First-principles data

Compound	Functional	Remark	Energy at the step's foot relative to the terrace [eV]
one Co adatom at the A step of Cu(111), the step with a square microfacet	r²SCAN+rVV10	-	-0.767
a single Cu adatom at an A step (with a square microfacet) of Ru(0001)	r²SCAN+rVV10	the slab's magnetism may be an artefact	-0.860
a single Mo adatom at a close-packed step, with Ge in every second site of its edge, of Mo(110)	r²SCAN+rVV10	the adatom is metastable, as it's lower once it enters or rearranges the surface; the slab's magnetism may be an artefact; the added element's arrangement is assumed	-0.375
lone iridium adatom at a B step on Ir(111) whose edge has silver in every second site	DFT-PBEsol	the adatom is metastable, as it's lower once it enters or rearranges the surface; the added element's arrangement is assumed	-1.041
adsorbed Ru monomer at a type-B step (triangular microfacet) on Pt(111)	RPBE	-	-0.779
single Rh adatom at a close-packed step of Ta(110)	r²SCAN+rVV10	the program warned about an electronic state; the slab's magnetism may be an artefact	-0.613
a single Rh adatom at a B step (with a triangular microfacet), with Ti in every second site of its edge, of Rh(111)	DFT-PBEsol	the adatom is metastable, as it's lower once it enters or rearranges the surface; the added element's arrangement is assumed	-1.108
a single Au adatom at an A step (with a square microfacet) of Co(0001)	RPBE	-	-0.443
single Ru adatom at a close-packed step of W(110)	r²SCAN+rVV10	the slab's magnetism may be an artefact	-0.109
a single Au adatom at an A step (with a square microfacet) of Ni(111)	r²SCAN+rVV10	-	-0.724